Simulation summary

According to r2SCAN+rVV10, initially bare CoSi2(111), ending in a Si-Co-Si trilayer, after adsorbing 12.8 H per nm² (1.10 nm² cell) (remark: from a provisional projection) has a baseline mean ICOHP per surviving Co–Si back bond, prior to modification, surface Co that goes on to bond 1 added H of -2.06 eV and a mean ICOHP per intact Co–Si back bond in the modified surface, surface Co carrying 1 added H of -1.92 eV.

According to PBEsol on r2SCAN geometries, Ni substituting for Rh at an intrinsic stacking fault (ISF) on (111) in elemental rhodium (Rh) (space group Fm-3m) (remark: not checked against measurements; this method finds another magnetic state) has a segregation energy at the site closest to the fault plane (negative = bound) of -0.080 eV.

At the r2SCAN+rVV10 level, a shorted capacitor of wurtzite Al0.67Sc0.33N (0001) on Ti-ended TiN(111) and under Al(111) (8 cation planes thick, ordered alloy with zigzag chains of the rarer cation, rock-salt TiN and fcc Al strained to fit the film, abrupt single-domain model, polarized away from the top interface, planes counted from the interface that the polarization points away from) (remark: not checked against measurements; the bottom electrode is strained by up to 5.6%; an electrode reconstructed) shows an average Bader charge of the cations in cation plane 7 of 2.22 e and an average Bader charge of the cations in cation plane 8 of 1.75 e.

According to r2SCAN+rVV10, Sb_S in free-standing monolayer 1T-HfS2 (remark: a lower bound, as the guest's own compounds aren't counted; not checked against measurements) has an E_form (neutral, Hf-rich, solid Sb reservoir) of 0.98 eV and an E_form (neutral, S-rich, solid Sb reservoir) of 3.58 eV.

At the r2SCAN level, a Li substitutional on In in bixbyite diindium trioxide (on the 24d site with 6 O neighbours at a mean 2.19 Å) (remark: this charge state isn't settled) shows a d_min(Li–O), q = +2 of 1.91 angstrom, a Li off-site displacement, q = +2 of 0.55 angstrom, a d_min(Li–O), q = +1 of 2.02 angstrom and a Li off-site displacement, q = +1 of 0.37 angstrom.

At the RPBE//rev-vdW-DF2 level, the dissociation of Al(N(CH3)2)(CH3O)* into Al(CH3O)* and N(CH3)2* on Al-terminated Al3Ta(110) (remark: this method puts whole depositions too far uphill) shows a reaction energy E_rxn, non-interacting separate adsorbates of 0.51 eV.

At the r2SCAN+rVV10 level, a fully strained (unrelaxed in-plane) epitaxial Rh layer on Pd(111) (3 monolayers) (remark: the program warned about an electronic state; the slab's magnetism may be an artefact) shows a work function, φ of 5.07 eV, a d_min(first layer–Pd_sub) of 2.73 angstrom, a net Bader charge per atom of the first layer of 0.02 e, a magnitude of the topmost atomic layer's Hirshfeld magnetic moment per atom (spin only) of 0.33 μB and a surface-layer d-band centre with respect to the Fermi level of -1.82 eV.

At the r2SCAN level, an O atom (bonded to 2 Ga and 1 Zn; 3.63 Å from the defect) at interstitial H (charge -1; as a hydroxyl; nearest metals Zn at 2.2 Å, In at 2.5 Å, In at 2.7 Å, Ga at 3.3 Å and Ga at 3.3 Å) in amorphous In-Ga-Zn oxide (In:Ga:Zn = 3:1:2) (remark: not checked against measurements; a learned potential made the glass; the structure isn't a minimum in HSE06; it may ionize in a larger cell; metals trap two of the electrons, and in HSE06 such forms are almost never as stable as charge +1; includes a lasting rearrangement of the glass; without the cell's charged background, about 0.2 eV higher per unit of positive charge; with the core hole its sign may differ) shows an O 1s XPS binding energy shift (initial-state approximation) referenced to the mean of all O sites in the defect-free film of 0.21 eV and an initial-state O 1s core-level shift (CLS) from the same atom's binding energy in the pristine structure of 0.19 eV.

At the LDA level, Ca and V co-doped wurtzite AlN (4.17% and 2.08% of cation sites, respectively) (stress-free, one quasi-random Al45Ca2VN48 cell) (remark: the same calculation in r2SCAN+rVV10 missed its lab check) shows an optical dielectric constant normal to the c-axis of 4.76 and an electronic contribution-only relative permittivity ε_∞,33, 3 ∥ c of 5.04.

According to HSE06-D3(BJ)//r2SCAN+rVV10, the reaction O-H* + Mo(PhEt)2 → O-Mo(PhEt)(PhEt·H)* (Mo(PhEt)2 = bis(ethylbenzene)molybdenum) at a full inhibitor layer of bis(dimethylamino)dimethylsilane (bound by SiMe2(NMe2)2 + H* → SiC4H12N* + C2H7N; 2.1 per nm²) on a-SiO2 slab with 4.1 surface OH per nm² (1.45 nm² cell) (remark: not checked against measurements; one patch of a glass that a learned potential made; the slab has a lower form) has an energy of the transition state with respect to the separated reactants of 1.86 eV, an E_a from the adsorbed state of 2.63 eV, a shift of the transition-state energy by the inhibitor, inhibited less uninhibited surface, each at its best site of 1.96 eV and a reaction energy from the separated reactants to the adsorbed products of 0.90 eV.

According to r2SCAN, an O atom (bonded to 2 In and 1 Ga; 2.96 Å from the defect) at an O vacancy (charge +2; the missing O was bonded to 2 In and 1 Zn; nearest metals In at 2.5 Å, Zn at 2.6 Å, In at 2.7 Å, Ga at 3.3 Å and Ga at 3.6 Å) in amorphous InGaZnO4 of low density (4.75 g/cm³) (remark: not checked against measurements; a learned potential made the glass; the structure isn't a minimum in HSE06; includes a lasting rearrangement of the glass; without the cell's charged background, about 0.2 eV higher per unit of positive charge; with the core hole its sign may differ) has an O 1s XPS binding energy shift (initial-state approximation) referenced to the mean of all O sites in the defect-free film of 0.28 eV and an initial-state O 1s core-level shift (CLS) from the same atom's binding energy in the pristine structure of 0.34 eV.

According to rev-vdW-DF2, CO_ads → C_ads + O_ads on Mo(110) (C precoverage = 8.9 nm⁻²) (1.12 nm² cell) (remark: the layer has a lower arrangement that the search missed; the surface itself rearranges; the layer rearranges into a higher form than its reference, and a lower one may exist; may include a further rebuilding of the surface) has a stretched C-O bond length in the TS geometry (bond breaking) of 1.82 angstrom, an imaginary frequency of the transition state (magnitude, rigid slab) of 476 cm⁻¹, a net adsorbate charge at the transition state from Bader analysis of -1.64 e and a ZPE difference between transition state and initial state of -0.03 eV.

According to r2SCAN+rVV10, a surface Ti atom (bonded to 5 N, and to Si of the adsorbate; level with the adsorbate-free surface's top heavy atom) beside the adsorbed product of the step SiMe2(NMe2)2 → SiMe2(NMe2)* + NMe2* on bare (100) face of TiN (coverage 0.86 per nm²) (remark: the product may have lower forms) has a smallest bond length d(Ti–N) of 2.10 angstrom, a largest bond length d(Ti–N) of 2.16 angstrom and a Ti–Si bond length to the adsorbate of 2.61 angstrom.

At the HSE06 level, a vacancy of Zr in free-standing monolayer ZrNCl (β) shows a stable charge state at midgap Fermi level of 0.00 e, a highest stable charge state of 2 e and a most negative stable charge state of -2 e.

At the DD-RSH-CAM level, Y on Ge's site in GeSi3 (space group P-4m2) (an ordered alloy) (remark: may be too deep; this method missed its lab check) shows a (0/-) defect level above the top of the valence band of 0.25 eV and a (0/-) defect level below the bottom of the conduction band of 0.64 eV.

At the LAK level, C in place of O in the a-Al2O3 stack between TiN(001) electrodes (2.1 Å from the electrode's outer plane at interface 1, at a site bonded to 3 Al + 1 Ti, 8.6×10¹³ per cm²) (remark: one site in one model; includes a wider rearrangement of the stack; not checked against measurements) shows a defect formation energy (DFE) at the electrode's E_F, w.r.t. C(graphite) and molecular O2 of 6.26 eV.

At the B2GP-PLYP-D3(BJ)//ωB97X-D3(BJ) level, the gas-phase dissociative electron attachment e⁻ + Zr(NH2)2(NMe2)2 → Zr(NH2)(NMe2)2 + NH2⁻ (remark: not checked against measurements) shows a thermodynamic threshold energy at 0 K of 3.61 eV.

According to PBEsol on HSE06 geometries, the complex formed by substitutional C and interstitial N in diamond cubic elemental silicon (space group Fd-3m) (charge 0, spin 1/2, about C1 symmetry) has a sum of C atomic spin populations of 0.03 electrons, a sum of N atomic spin populations of 0.01 electrons and a sum of Si atomic spin populations of 0.95 electrons.

At the r2SCAN+rVV10 level, ZrO2:Ta,N (P21/c monoclinic) with 12.5% cation-site Ta and 6.25% anion-site N (stress-free, one quasi-random Zr28Ta4O60N4 cell) (remark: not checked against measurements) shows a smallest pseudocubic lattice constant of 5.114 angstrom, an intermediate pseudocubic lattice parameter of 5.195 angstrom and a longest edge of the pseudocubic cell of 5.297 angstrom.

At the HSE06 ΔSCF on r2SCAN+rVV10 geometries level, a surface Ti atom (bonded to 5 O; 2.7 Å below the surface's top heavy atom; one of 3 alike) of chlorinated rutile TiO2(110), with 2.6 terminal Cl and 2.6 bridging Cl per nm² (remark: its lab check passed, but had no case like this; the substrate's Ti line converged slowly; less sure for a transition metal in a compound) shows a ΔBE(Ti 2p3/2) vs. the substrate peak of -0.30 eV.

At the r2SCAN+rVV10 level, one Ti atom on free-standing pristine monolayer GaS (where it lands, in a periodic sheet of 64 atoms) shows an energy of the highest occupied state referenced to the atom-side vacuum level of -3.91 eV and an absolute LUMO level on the vacuum scale, atom side of -3.48 eV.

At the LAK on r2SCAN geometries level, an In atom (neighbours O at 2.08, 2.13, 2.16 and 2.20 Å; H at 1.85 Å; nearest metal Zn at 2.81 Å; 1.85 Å from the defect) at interstitial H (charge -1; as H on metal; nearest metals In at 1.9 Å, Zn at 1.9 Å, Zn at 3.0 Å, In at 3.1 Å and In at 3.3 Å) in a-InGaZnO (In:Ga:Zn = 5:1:6) (remark: such values missed their lab check, which had only other elements; a learned potential made the glass; usually not the lowest form at this charge) shows a QCC C_Q for In-115 of -177 MHz and a η_Q of 0.46.

At the B3LYP-D4/C-PCM level, the intermediate in the aqueous cleavage of the Si-Si bond of Si(SiH3)(PH2)(OH)-SiH3 (a cluster model of silicon with phosphorus) by HF2⁻ (3 further explicit waters, etchant at 1 mol/L, associative path; at this point: adduct) shows a length of the Si–Si bond to the leaving group of 2.358 angstrom, a new-bond length d(Si–F) of 1.818 angstrom and a ∠(new bond, bond to LG) of 86 degrees.

According to r2SCAN, monoclinic (P21/c) HfO2 with Y on 12.5% of the cation sites and compensating vacancies on 3.12% of the O sites, with the dopants filling adjacent cation planes in turn, normal to the polar phase's a axis (stress-free, Hf28Y4O62 cell) has a smallest pseudocubic lattice constant of 5.165 angstrom, an intermediate pseudocubic lattice parameter of 5.194 angstrom and a longest edge of the pseudocubic cell of 5.332 angstrom.

At the PBEsol level, an adsorbed Mo atom on the Al termination of C2/m Al8Mo3(100) (ideal cut, lowest-energy termination, cell with β = 101°) (remark: the same calculation in r2SCAN missed its lab check on pure metals' adatoms; its lowest form is Mo on Al's site plus Al adatom; uses lower magnetic states in which it wasn't relaxed) shows a migration barrier parallel to [0-10] of 1.73 eV, an E_f + E_m, diffusion ∥ [0-10], stoichiometric, 300 °C of 2.97 eV and a migration energy in the [0-10] direction referenced to the lowest metastable state on the path of 1.40 eV.

At the rev-vdW-DF2 level, the reaction TiCl4(g) + 4/3 Si3H8(g) → TiSi2(s) + 2 SiCl2(g) + 16/3 H2(g) (remark: this method missed its lab check, putting depositions too far uphill) shows an electronic energy change of the reaction, ΔE of 2.11 eV, a free energy of reaction, ΔG_r, at 200 °C and a partial pressure of 1 bar for each gas of -0.83 eV, a free energy of reaction, ΔG_r, at 300 °C and a partial pressure of 1 bar for each gas of -1.38 eV and a free energy of reaction, ΔG_r, at 400 °C and a partial pressure of 1 bar for each gas of -1.93 eV.

At the HSE06 ΔSCF on r2SCAN geometries level, a-InGaZnO (In:Ga:Zn = 4:1:1) (defect-free, quenched sample 4) (remark: such values missed their lab check; a learned potential made the glass) shows a Δ[E_B(O 1s) − E_B(In 3d)] (mean binding energies, relative to crystalline In2O3) of -0.04 eV, a change in mean [BE(O 1s) − BE(Ga 2p)] vs. crystalline β-Ga2O3 of -0.50 eV and a Δ[E_B(O 1s) − E_B(Zn 2p)] (mean binding energies, relative to crystalline ZnO) of -0.49 eV.

According to HSE06 on r2SCAN+rVV10 geometries, antipolar orthorhombic (Pbca) ZrO2 with Al on 6.25% of the cation sites and compensating vacancies on 1.56% of the O sites (clamped to the polar phase's (001) plane at 0% biaxial strain, in its own lowest orientation, one quasi-random Zr30Al2O63 cell) (remark: not checked against measurements) has a calculated electronic band gap (counting any defect levels) of 5.3 eV.

According to r2SCAN on PBEsol geometries, oxygen atoms inserted at random interstitial positions in tantalum disilicide (TaSi2) (space group P6222) (5.8 per 100 lattice sites) (remark: the interstitials may not be on their most stable site) has an approx. Ta share of PDOS(E_F) of 82 %, an approx. Si share of PDOS(E_F) of 16 % and an approx. O share of PDOS(E_F) of 2 %.

At the r2SCAN+rVV10 level, the reaction Si-CH3 + H2 → Si-H + CH4 of one molecule with one Si-CH3 bond in p-OSG (SiCOH) with 2 CH3 per 3 Si (cell composition Si27C18O45H54) (at one 1.84 Å bond picked for a low transition state, with the attacked Si bonded to 3 O and 1 C, and the leaving C to 3 H and 1 Si at angles of 109°, 111° and 112° to the bond, at the transition state) (remark: the glass is a bond-switching model; other bonds change too) shows a net atomic charge on the attacked Si (Bader) of 3.19 e, a Bader charge of the leaving carbon of -0.52 e, an AIM charge on the attacking hydrogen atom from the reactant molecule of -0.52 e and a net atomic charge of the transferred H from Bader analysis of 0.12 e.

According to PBEsol, polar orthorhombic (Pca21) HfO2 with Gd on 6.25% of the cation sites and compensating vacancies on 1.56% of the O sites ((001) film at -1% biaxial strain, one quasi-random Hf30Gd2O63 cell, single domain, axis 1 the long one and 3 along the polarization as counted from fluorite) (remark: not checked against measurements) has an elastic tensor component C44 of 87 GPa, an elastic tensor component C55 of 85 GPa and an elastic tensor component C66 of 125 GPa.

At the r2SCAN with spin–orbit coupling + Boltzmann transport with a constant mean free path level, LaRh3 (space group R-3m) (r2SCAN structure) (remark: the same calculation in r2SCAN missed its lab check) shows an ordinary R_H (B ∥ a, B → 0, 295 K) of 0.258 ×10⁻¹⁰ m³/C, an ordinary part of the weak-field Hall coefficient at 295 K for H//c (R_H < 0 if electron-like) of 0.764 ×10⁻¹⁰ m³/C and a direction-averaged initial slope dρ_H/dB of the ordinary Hall resistivity at 295 K (negative if electron-like) of 0.427 ×10⁻¹⁰ m³/C.